Compound; System; Method; Remark; Result
bare IrO2(110) surface; recoil ejection of O from the surface, kick along the outward normal to the O atom, which has 2 O-Ir bonds to the surface and is outermost, 1.20 nm² cell at 0 K, one trajectory after a recoil of 5.914 eV; r²SCAN molecular dynamics; -; "ΔE_pot at 6.71 fs 1.69 eV; ΔE_pot at 15.31 fs 3.58 eV; ΔE_pot at 27.45 fs 4.79 eV; ΔE_pot at 41.66 fs 5.22 eV; ΔE_pot at 65.66 fs 5.52 eV"
monolayer of MoS2, then modified (S replaced by O: 2.9 per nm²); recoil ejection of MoO2 from the surface, kick along the outward normal to the group MoO2 as a whole with ligands that it shared with its neighbours, which has 4 Mo-S and 4 O-Mo bonds to the surface and whose Mo lies 1.66 Å below the highest atom, 1.40 nm² cell at 0 K, one trajectory after a recoil of 19.18 eV; r²SCAN molecular dynamics; -; "ΔE_pot at 122.3 fs 12.66 eV; ΔE_pot at 154.09 fs 12.40 eV; ΔE_pot at 190.76 fs 13.03 eV; ΔE_pot at 241.93 fs 13.36 eV; ΔE_pot at 298.08 fs 14.69 eV; ΔE_pot at 354.88 fs 13.84 eV"
partially F-exchanged Cl–Si(100)-(2×1), one Cl per dimer atom before 6.8 exchanges of Cl for F per nm²; one impact of a neutral 25 eV Ar atom, incident along the normal, aimed at a point 0.1 Å from the highest Si atom, on a line that passes 0.59 Å from F 1.5 Å above the top and 0.10 Å from Si at the top, slab at 0 K, depths below the host's highest atom, negative above it; r²SCAN molecular dynamics; one trajectory, not a mean; "ΔE_pot at 63.8 fs 8.29 eV; ΔE_pot at 104.9 fs 12.53 eV; ΔE_pot at 146.2 fs 17.10 eV; ΔE_pot at 215.2 fs 14.19 eV; ΔE_pot at 248.2 fs 13.57 eV; ΔE_pot at 290.2 fs 10.19 eV"
initially bare Ge(100), with buckled dimers (p(2×2)), then modified (added HBr: 3.1 per nm²); recoil ejection of Br from the surface, kick along the outward normal to the Br atom, which has 1 Br-Ge bond to the surface and is outermost, 1.28 nm² cell at 0 K, one trajectory after a recoil of 3.901 eV; r²SCAN molecular dynamics; -; "ΔE_pot at 18.39 fs 0.72 eV; ΔE_pot at 38.19 fs 1.56 eV; ΔE_pot at 62.39 fs 2.28 eV; ΔE_pot at 93.19 fs 2.85 eV; ΔE_pot at 132.79 fs 3.14 eV"
Si0.5Ge0.5(100)-(2×1), with one Cl on each dimer atom; recoil ejection of SiCl from the surface, kick along the outward normal to the group SiCl as a whole, which has 2 Si-Si and 1 Si-Ge bonds to the surface and whose Si lies 2.10 Å below the highest atom, 1.22 nm² cell at 0 K, one trajectory after a recoil of 8.721 eV; r²SCAN molecular dynamics; -; "ΔE_pot at 10.03 fs 0.89 eV; ΔE_pot at 21 fs 2.62 eV; ΔE_pot at 35.45 fs 4.50 eV; ΔE_pot at 53.68 fs 5.56 eV; ΔE_pot at 72.28 fs 5.76 eV; ΔE_pot at 94.2 fs 6.25 eV"
pristine Mo(100) after an uptake of 5.1 Cl atoms nm⁻²; recoil ejection of Cl from the surface, kick along the outward normal to the Cl atom, which has 2 Cl-Mo bonds to the surface and is outermost, 0.79 nm² cell at 0 K, one trajectory after a recoil of 4.962 eV; r²SCAN molecular dynamics; -; "ΔE_pot at 10.16 fs 0.76 eV; ΔE_pot at 22.25 fs 1.93 eV; ΔE_pot at 36.76 fs 2.88 eV; ΔE_pot at 51.25 fs 3.45 eV; ΔE_pot at 71.91 fs 3.86 eV"
isolated h-BN monolayer; recoil ejection of N from the surface, kick 25° from the outward normal at a random open azimuth to the N atom, which has 3 N-B bonds to the surface and is outermost, 4.06 nm² cell at 0 K, one trajectory after a recoil of 20.71 eV; r²SCAN molecular dynamics; -; "ΔE_pot at 3.8 fs 2.57 eV; ΔE_pot at 7.41 fs 6.39 eV; ΔE_pot at 10.92 fs 9.30 eV; ΔE_pot at 16.1 fs 11.62 eV; ΔE_pot at 22.26 fs 14.01 eV; ΔE_pot at 29.6 fs 15.56 eV"
reconstruction of clean monoclinic HfO2(001) in which S was then put in place of O at 2.8 per nm²; recoil ejection of HfS from the surface, kick along the outward normal to the group HfS as a whole with ligands that it shared with its neighbours, which has 4 Hf-O, 1 Hf-S and 1 S-Hf bonds to the surface and whose Hf lies 1.16 Å below the highest atom, 1.06 nm² cell at 0 K, one trajectory after a recoil of 18.43 eV; r²SCAN molecular dynamics; -; "ΔE_pot at 128.03 fs 11.80 eV; ΔE_pot at 161.03 fs 12.63 eV; ΔE_pot at 201.88 fs 12.18 eV; ΔE_pot at 247.37 fs 13.28 eV"
bare MgO(100) surface; one impact of a neutral 50 eV Ar atom, incident along the normal, aimed at a point 0.1 Å from the highest atom, which is O, on a line that passes 0.09 Å from O at the top and 0.10 Å from Mg 2.1 Å below the top, slab at 0 K, depths below the host's highest atom, negative above it; r²SCAN molecular dynamics; one trajectory, not a mean; ΔE_pot at 362.2 fs 12.42 eV
substrate-free graphene; one impact of a neutral 5 eV Cl atom, incident along the normal, aimed at a point 0.1 Å from the highest C atom, on a line that passes 0.10 Å from C at the top and 1.36 Å from C at the top, slab at 0 K, depths below the host's highest atom, negative above it; r²SCAN molecular dynamics; one trajectory, not a mean; "ΔE_pot at 1.3 fs -1.10 eV; ΔE_pot at 12.2 fs -1.15 eV; ΔE_pot at 23.1 fs -0.47 eV; ΔE_pot at 36.7 fs 2.91 eV; ΔE_pot at 38.6 fs 2.93 eV; ΔE_pot at 78.2 fs 1.13 eV"